Calculated properties

At the r2SCAN+rVV10 level, Ba-substituted polar orthorhombic HfO$_{2}$ with Ba on 3.12% of cation sites and 1.56% of the O sites vacant to compensate it (biaxially strained (-2%) (111) film, single Hf$_{31}$BaO$_{63}$ SQS, coherent polarization reversal by exchange of the polar and nonpolar spacer layers) shows a volume per cation site at the transition state of 33.67 Å^3 and a calculated E$_{gap}$ (at the transition state) of 4.62 eV.